Calculated properties

SnAu2BeS4 in I-4, #82 | optB88-vdW | volume: 21.3 Å³ per atom
MoMgSr2O6 in P-1, #2 | PBEsol (remark: without LO-TO splitting) | ω_max(Γ): 807 cm^-1
antiperovskite Mg3NSb, -0.8% (001) biaxial strain | vdW-DF-cx | E(ε) − E(0): 1.294 meV/atom | mean biaxial stress (tension positive): -1.480 GPa
InPdBa in P-6m2, #187 | r2SCAN (remark: without LO-TO splitting) | ω_max(Γ): 153 cm^-1